* BaH₈Mg₂Rh (space group P3̄m1): r2SCAN meta-GGA net magnetic moment 0.0 μB/atom